DFT results

| Crystal | Case | Method | Remark | Binding energy (positive if bound) relative to a free Cl atom (charge +2 before and after) [eV] | Binding energy (positive if bound) relative to a free Cl atom (Fermi level at the VBM of amorphous InGaZnO4) [eV] | Binding energy (positive if bound) relative to a free Cl atom (Fermi level at mid-gap of amorphous InGaZnO4) [eV] | Binding energy (positive if bound) relative to a free Cl atom (Fermi level at the CBM of amorphous InGaZnO4) [eV] |
|---|---|---|---|---|---|---|---|
| O vacancy with added Cl near the amorphous SiO$_{2}$/amorphous InGaZnO$_{4}$ interface | a-InGaZnO$_{4}$ side of interface 1, d = 0.8 Å | r2SCAN | one site in one model; a lower structure may be missing; not checked against measurements | 1.58 | 1.85 | 2.61 | 3.36 |